Computed values

formula  space group  case  functional  result  lab value
UPS  P4/nmm  -  vdW-DF-cx+SOC  density of states within about 0.4 eV of the Fermi level 1.397 states/eV per atom; largest spin moment on one atom 1.190 μB; largest orbital moment on one atom, in size 1.569 μB  ordered moment 1.6 μB (ZrSiS type, for U)
Pd₁₃Tl₉  P-3m1, trigonal  neutral Pd vacancy (V_Pd) (site 4 of 4), 44-site supercell  HSE06  density of states within about 0.4 eV of the Fermi level 0.289 states/eV per atom  -
Sn2Si4C3Ge3  P1  neutral Si-on-Sn antisite (next to 1 C), 24-atom cell  PBEsol  density of states within about 0.4 eV of the Fermi level 0.184 states/eV per atom  -
AgGa₆  P4/mmm, tetragonal  -  HSEsol  density of states within about 0.4 eV of the Fermi level 0.307 states/eV per atom  -
Cu₂ZnAlTe₄  I-42m, tetragonal  -  HSE06  density of states within about 0.4 eV of the Fermi level 0.396 states/eV per atom  -
TaMo₃Se₆Te₂  P1, triclinic  -  MGGAC  density of states within about 0.4 eV of the Fermi level 0.350 states/eV per atom  -
Ca₂Pt₄CuGe₃  P-4m2, tetragonal  neutral Ge vacancy (V_Ge) (5-fold site), 30-site supercell  r2SCAN+SOC  density of states within about 0.4 eV of the Fermi level 0.455 states/eV per atom  -
RhSn  P-3m1, trigonal  Cu substituting for Rh (Cu_Rh), 1 of 18 replaced  PBEsol  density of states within about 0.4 eV of the Fermi level 0.412 states/eV per atom  -
ordered CaMg₁.₅Zn₀.₅  R-3m, rhombohedral  Sn substituting for Zn (Sn_Zn), 1 of 4 replaced  mBEEF  density of states within about 0.4 eV of the Fermi level 0.569 states/eV per atom  -
Pt2Ge  I4/mmm  -  HSE06  density of states within about 0.4 eV of the Fermi level 0.227 states/eV per atom  -
Au5Ag4Zn4  P-1  neutral Au vacancy (next to 8 Au and 4 Zn), 26-atom cell  HISS  density of states within about 0.4 eV of the Fermi level 0.262 states/eV per atom  -
Mn2CoPdNi4  Pmmm  Fe substituting for Co, 1 in 4  PBEsol  density of states within about 0.4 eV of the Fermi level 1.202 states/eV per atom; spin polarisation near the Fermi level 15.20 %; net spin moment of the cell 39.44 μB; largest spin moment on one atom 3.047 μB  -